Simulation summary

Task: estimate the r2SCAN result for tetragonal Ag$_2$Zn (I4/mmm, tetragonal).
Answer: absorptive part of the interband relative permittivity at 0.5 eV 26, absorptive part of the interband relative permittivity at 0.75 eV 21, absorptive part of the interband relative permittivity at 1 eV 9.9, absorptive part of the interband relative permittivity at 1.25 eV 7.8, absorptive part of the interband relative permittivity at 1.5 eV 3.2 and absorptive part of the interband relative permittivity at 2 eV 1.6